Simulation summary

* amorphous In2O3 (a-In2O3), In atom (bonded to 6 O at 2.09 to 2.52 Å), pristine, quenched model 2: HSE06 on r2SCAN geometries (remark: such values missed their lab check, which had only other elements; a learned potential made the glass) QCC C_Q for In-115 339 MHz
* amorphous InGaZnO4 (cooled at 270 K/ps), In atom (bonded to 5 O; 3.97 Å from the defect) at an O vacancy (charge 0; the missing O was bonded to 1 In, 1 Ga and 2 Zn; nearest metals Ga at 1.7 Å, In at 1.8 Å, Zn at 2.5 Å, Zn at 2.6 Å and Ga at 3.4 Å): r2SCAN meta-GGA (remark: such values missed their lab check, which had only other elements; a learned potential made the glass) QCC C_Q for In-115 193 MHz, quadrupolar asymmetry parameter ηQ 0.88
* amorphous In-Ga oxide (In:Ga = 3:1), In atom (bonded to 5 O at 2.06 to 2.21 Å), defect-free, quenched sample 2: LAK on r2SCAN geometries (remark: such values missed their lab check, which had only other elements; a learned potential made the glass) QCC C_Q for In-115 349 MHz
* amorphous In-Ga-Zn-O (In:Ga:Zn = 3:1:2), In atom (bonded to 5 O; to 6 O without the defect; 2.47 Å from the defect) at an O vacancy holding one H (charge +1; as H on metal; the missing O was bonded to 3 In and 1 Zn; nearest metals Zn at 2.0 Å, In at 2.2 Å, In at 2.5 Å, In at 2.5 Å and In at 3.6 Å): LAK on r2SCAN geometries (remark: such values missed their lab check, which had only other elements; a learned potential made the glass) QCC C_Q for In-115 -161 MHz